WRh2 (space group Immm)
functional: HSE06 hybrid DFT
remark: without LO-TO splitting
ω_max(Γ): 235 cm⁻¹

Al₂InN₃ (space group Imm2), +2.4% (001) biaxial strain
functional: r2SCAN meta-GGA
remark: without LO-TO splitting
ω_max(Γ): 707 cm⁻¹

AgAuO2 (space group Pmmm)
functional: DFT (PBEsol)
remark: without LO-TO splitting
ω_max(Γ): 553 cm⁻¹

ordered Ge₀.₅Si₂.₅C (space group P3m1)
functional: r2SCAN meta-GGA
remark: without LO-TO splitting
ω_max(Γ): 722 cm⁻¹

SnAu₂MgTe₄ (space group I4̄)
functional: DFT-LDA
remark: without LO-TO splitting
ω_max(Γ): 254 cm⁻¹

Al₂InBSb₄ (space group R3m)
functional: DFT (PBEsol)
remark: without LO-TO splitting
ω_max(Γ): 529 cm⁻¹

C15 Cr₂Ti
functional: PET-OMat-S (machine-learned potential)
remark: without LO-TO splitting
ω_max(Γ): 413 cm⁻¹

GaHfCo₂ (space group P4/mmm), -3% (001) biaxial strain
functional: HSE06 hybrid DFT
remark: without LO-TO splitting
ω_max(Γ): 271 cm⁻¹